Simulation summary

cubic ordered Ga<sub>0.25</sub>Al<sub>0.75</sub>P (P-43m), point defect Ru<sub>Ga</sub>, atomically ordered alloy
functional: r2SCAN with HSE06 band edges
remark: such peaks were too low in GaN
emission peak energy for radiative electron capture in charge state +1: 0.97 eV